DFT results

Formula & Symmetry & System & Functional & Result \\
\hline
VAl₂ & Cmmm, #65 & - & DFT (PBEsol) & lowest optical phonon frequency at Γ (imaginary shown as negative) 194.2 cm^-1; λep 0.349; electronic mean free path at T = 300 K 4.398 nm \\
Ag₅Cu₃ & P4/mmm, #123 & ε = +1.5% along [110], all other strain components zero & DFT (PBEsol) & lowest optical phonon frequency at Γ (imaginary shown as negative) 49.82 cm^-1 \\